Calculated properties

compound; space group; system; method; length of the most stretched Si–O bond at 0% tensile strain [Å]; length of the most stretched Si–O bond at 1.2% tensile strain [Å]; length of the most stretched Si–O bond at 3% tensile strain [Å]; length of the most stretched Si–O bond at 6% tensile strain [Å]; length of the most stretched Si–O bond at 7.5% tensile strain [Å]; length of the most stretched Si–O bond at 9% tensile strain [Å]
trigonal silica (SiO2); #152; alpha-quartz form, loaded perpendicular to (10-10), transverse cell dimensions held constant; r²SCAN; 1.617; 1.617; 1.617; 1.620; 1.623; 1.627